Computed values

## the aqueous oxidation of the Ge-Ge bond of GeH2F-GeH3 (a cluster model of germanium) by peracetic acid, 3 further explicit waters, etchant at 1 mol/L, multistep oxidation
LC-ωPBE-D3(BJ)/SMD//B3LYP-D4 results
remark: this method missed its lab check; in ωB97M-V/SMD it lies below a neighboring minimum, so is no barrier from that side
G(TS1) − ΣG(isolated reactants) at 25 °C (Ge–O bond formation and 2 H transfers): 54.5 kJ/mol

## the gas-phase reaction YCl3(PMe3) → YCl3 + PMe3
PBE0-D3(BJ) results
remark: not checked against measurements
bond strength as the dissociation enthalpy at T = 298 K: 146.5 kJ/mol
molar reaction entropy Δ_rS_m at 298 K and 1 bar: 151 J/(mol K)

## one Mo atom on a substrate-free 1T-PtSe2 single layer with an isolated Se vacancy in the upper atomic plane of Se
rev-vdW-DF2 on r²SCAN+rVV10 geometries results
remark: not checked against measurements; from below, a trap on the path costs more to leave; assumes that the spin changes freely
penetration barrier from above, relative to the landing site: 2.50 eV

## a-InGaZnO (In:Ga:Zn = 5:1:3), O atom (bonded to 2 In and 1 Ga; 3.02 Å from the defect) at an O vacancy holding two H (charge 0; as two H on metals; the missing O was bonded to 3 In and 1 Ga; nearest metals Ga at 1.9 Å, In at 2.3 Å, In at 2.3 Å, In at 2.4 Å and In at 3.5 Å)
r²SCAN results
remark: not checked against measurements; a learned potential made the glass; with the core hole its sign may differ
O 1s binding energy shift without final-state effects, relative to the O average in the defect-free film: -0.12 eV
O 1s binding energy shift without final-state effects, relative to the same atom in the absence of the defect: 0.01 eV

## MoN in Pnma, H trapped at a vacancy of N, H next to 6 Mo, including the vacancy's formation, H taken from H2 gas, removed N referred to the pure element
r²SCAN results
remark: not checked against measurements; the defect's cell may have distorted, which slightly raises its energy
solution energy without ZPE correction: 1.88 eV
dissolution energy including zero-point vibrational energy: 1.87 eV

## aqueous cleavage of the Si-O bond of Si(OSi(OH)3)2F-OSi(OH)3 (a cluster model of SiO2) by OH⁻, 3 further explicit waters, etchant at 1 mol/L, associative path
ωB97M-V/SMD//B3LYP-D4 results
remark: this method missed its lab check; the change with temperature is unreliable
activation free energy at 80 °C (largest rise from the reactants or any earlier minimum): 58.0 kJ/mol
lg(k/s⁻¹) per bond from Eyring theory at 80 °C and c(etchant) = 1 mol/L: 4.3

## clean Cu(111) vs. SiOCH modelled as methylated a-SiO2 with 2.8 Si-CH3/nm² and 1.4 OH/nm², initial uptake of bis(ethylcyclopentadienyl)ruthenium with no inhibitor, precursor at 10 Pa
transition-state theory on r²SCAN+rVV10 (no better than guessing on published processes) results
remark: this method missed its lab check on sticking probabilities; first steps on ideal surfaces, not a film's selectivity; one patch of a glass that a learned potential made; the slab may have a lower form; this approach missed its lab check on selectivity; uptake on Cu(111) may be too high; uptake on SiOCH may be too high
orders of magnitude by which uptake on Cu(111) is faster than on SiOCH at 250 °C: 15.8
orders of magnitude by which uptake on Cu(111) is faster than on SiOCH at 350 °C: 12.6

## *COH → *CO + *H on NbSi2(10-12) (Si-terminated)
harmonic transition-state theory on r²SCAN+rVV10//rev-vdW-DF2 results
remark: the same calculation in rev-vdW-DF2 missed its lab check on barriers
log₁₀ of the forward rate constant k_f (s⁻¹) at 200 °C: 8.8
log₁₀ of the forward rate constant k_f (s⁻¹) at 300 °C: 9.5
log₁₀ of the forward rate constant k_f (s⁻¹) at 400 °C: 10.0
300 °C reverse rate constant per site at unit coverages, log10(k/s⁻¹): -0.4

## clean W(110), HfCl4 adsorbed on a full inhibitor layer of p-toluidine (bound by toluidine → C7H8N* + ½ H2; 2.0 per nm²), less one molecule per cell,, 1.48 nm² cell, gas at 10 Pa
transition-state theory on rev-vdW-DF2//r²SCAN+rVV10 results
remark: not checked against measurements; with estimated vibrations
log10 of the fractional coverage of physisorbed or chemisorbed intact molecules in equilibrium with the gas at 250 °C, not counting reactions: 0.0

## WF6 on the clean Ti-terminated TiN(111) surface, coverage 1.08 per nm², intact
r²SCAN+rVV10 results
remark: this method missed its lab check; partly dissociated, with a bond stretched by over 18%; the slab's magnetism is unchecked; the slab's magnetism is probably much exaggerated; at best metastable, as a reacted form is lower in r2SCAN+rVV10
E_ads (negative for stable adsorption): -3.17 eV

## the reaction cyclo[CCCH2CH2CCHCH2CH]* → cyclo[CCCH2CHCCHCH2CH]* + H* on Ir(111)
r²SCAN+rVV10//rev-vdW-DF2 results
remark: the same calculation in rev-vdW-DF2 missed its lab check
activation barrier relative to the adsorbed reactant: 0.69 eV

## single Y atom inserted into an amorphous SiCN:H network with 39 at.% H, charge +1, Fermi level at mid-gap, mean over cells' lowest sites
HSE06 on r²SCAN geometries results
remark: not checked against measurements; the glass is a bond-switching model
formation energy with μ_Y set to the energy of an isolated Y atom: -4.88 eV